According to HSE06, Mo$_2$N$_3$(010) [Cm] (4.3 Å thin film) has a computed energy gap of 0.25 eV.

At the PBEsol level, Al$_4$Mg$_5$Zn$_4$ [I4/m] shows a near-Fermi-level density of states (DOS, window half-width ≈ 0.4 eV) of 0.374 states/eV per atom.

At the MACE-MPA-0 (machine-learned potential) level, titanium on the zirconium site (TiZr) (site 1 of 2) in C$_5$HfZr$_4$ [C2/m] (substituted fraction x = 1/12) shows a substitution energy E$_{sub}$ of 0.51 eV.

According to r2SCAN, beryllium on the indium site (BeIn) (site 2 of 2) in bixbyite In$_2$O$_3$ (substituted fraction x = 1/16) has a M$_{tot}$ per cell of 1 Bohr magnetons and a max. atomic spin moment m$_s$ of 0.302 Bohr magnetons.